DFT results

Compound & Space group & System & Method & Remark & Result \\
\hline
organosilicate glass (SiCOH) with one methyl group to each Si (modelled as Si22C22O33H66) & - & reaction Si-O + NH3 → Si-NH2 + H-O of one molecule with one Si-O bond, at one 1.62 Å bond picked as typical, with the attacked Si bonded to 3 O and 1 C, and the leaving O to 2 Si at an angle of 150° to the bond, in the product & r2SCAN+rVV10 & the glass is a bond-switching model & distance from the attacked Si to the leaving O 3.20 Å; distance from the attacked Si to the molecule's N 1.71 Å; distance from the molecule's N to the transferred H 3.54 Å; distance from the leaving O to the transferred H 0.97 Å \\
C & Fd-3m & Cl on C's site, charge +1, spin 1, about C2v symmetry, nucleus: C with 4 C at 1.48 to 1.56 Å, 1.48 Å from the atom with the most spin, mean of 4 alike & r2SCAN on HSE06 geometries & - & net spin on the atom (in its Voronoi cell) -0.008 electrons \\
In-Ga-Zn oxide (amorphous, 5:1:6 metal atomic ratio) & - & O atom (neighbours Zn at 1.98 Å (which has 5 O), In at 2.08 Å (5 O), In at 2.18 Å (6 O), Zn at 2.38 Å (5 O)), defect-free, melt-quenched sample 1, broadened by 1 eV, energy scale aligned to the experimental peak of ZnO & LAK with a full core hole on r2SCAN geometries & such values missed their lab check; a learned potential made the glass & onset of the O K-edge absorption (where the cross-section reaches 0.25 Mb) 531.29 eV; centroid of the O K-edge absorption (over 528 to 548 eV) 538.22 eV; peak energy of the O K-edge absorption (1st of 3 peaks) 533.5 eV; peak energy of the O K-edge absorption (2nd of 3 peaks) 536.1 eV; peak energy of the O K-edge absorption (3rd of 3 peaks) 543.4 eV \\
the gas-phase ligand exchange Ni(CH2CHCH2)Cp + SiH2Cl2 → NiCpCl + SiH2ClCH2CHCH2 & - & - & PW6B95-D3(BJ)//ωB97X-D3(BJ) & not checked against measurements & reaction enthalpy at 298 K 10.7 kJ/mol \\
ordinary Si–O bond in the vicinity of the interface of amorphous ZrO2 on amorphous SiO2 & - & 1.4 Å into the amorphous SiO2 from interface 1, total charge 0, reaction: Si-O + H2 → Si-H + H-O & HISS & one path at one site in one model; not checked against measurements & forward barrier 4.17 eV \\
Ge in place of one Rh atom 1.8 Å below the Rh(100) surface & - & - & rev-vdW-DF2 & - & height of Ge above the clean surface's top atoms -1.82 Å; displacement of Ge from the lattice site 0.01 Å; distance from Ge to the nearest Rh 2.61 Å; Bader charge of Ge 0.57 e; largest displacement of a host atom 0.02 Å \\
α-quartz silicon(IV) oxide & No. 154 & Ga on the Si site (Ga_Si), lowest-energy configuration for each charge state & DD-r2SCAN & not checked against measurements & relaxation volume (charge +1, Fermi level at the valence band top) 6.5 Å³; relaxation volume (charge +1, Fermi level at the conduction band bottom) 27.2 Å³ \\
bond scission in SiCl2I* yielding SiCl2* + I* on hexagonal MoSi2(10-11) terminated by Si atoms & - & - & rev-vdW-DF2 & this method missed its lab check; the surface itself rearranges & activation barrier from the adsorbed reactant 0.11 eV \\